1. Cl-covered Si(001)-2×1, band of the Ge-Cl stretch of Cl bonded to Ge (one mode per cell) at the reacting site before the step SiCl2(g) + Cl* → SiCl3* (at a surface Ge atom next to Si), 2.4 nm² cell: rev-vdW-DF2 ω_harm 383 cm^-1
2. amorphous SiO2 surface carrying 4.1 × 10¹⁴ OH/cm², band of the bend of OH bonded to Si (mixed with the Si-O stretch of OH bonded to Si; motion of the slab's own bonds; the higher in wavenumber of 2 such; one mode per cell) at the reacting site before the step O-H* + Si2Cl6 → O-Si(SiCl3)Cl2* + HCl (SiCl3 = trichlorosilyl), cell area 1.5 nm²: rev-vdW-DF2 (remark: such values missed their lab check in r2SCAN+rVV10; one small patch, and a learned potential made the glass; less sure, as it couples to atoms that were held) ω_harm 852 cm^-1